Computed values

Within ωB97M(2)//PBE0-D3(BJ), the gas-phase reaction Zr(N(CH3)2)4 → Zr(N(CH3)2)3(CH3N) + CH3 (remark: not checked against measurements) is found to have a reaction enthalpy at 298 K of 352.5 kJ/mol.

Within r2SCAN+rVV10, one H2 molecule in B-doped silica glass with B/Si = 4/15 (simulated as Si₃₀B₈O₇₂) (diffusion bottleneck of a single cell, in an Si8O8 ring, centered 2.09 Å from the closest atom of the guest-free glass, closest contact d(H–O) = 2.41 Å) (remark: the glass is a bond-switching model) is found to have a length of the hop over the barrier of 6.3 Å, a largest net move of an atom of the glass in the hop over the barrier of 0.2 Å, a barrier of that single hop from its shallower side (at coarser settings) of 0.31 eV and a barrier of that single hop from its deeper side (at coarser settings) of 0.40 eV.

gaseous Se(vinyl)⁺ (singlet, rearranged, cation of: vinylselenium) was studied in PBE0-D3(BJ)//ωB97X-D3(BJ) (remark: a ground state's spin is unsure), where its electronic energy of the triplet relative to the singlet equals 0.12 eV.

Reacted Sn(NMe2)4 (turned into C8H25N4Sn (with H from the slab, on Ga and O)) on amorphous InGaZnO₄ with 6.9 OH groups/nm² (surface coverage 0.86 nm⁻²) was studied in r2SCAN on r2SCAN+rVV10 geometries (remark: one small patch, and a learned potential made the glass; the surface is metastable, as it has a lower form; other products may be lower), where its shift of the vacuum level by the adsorbate (relative to the adsorbate-free surface) equals -0.79 eV.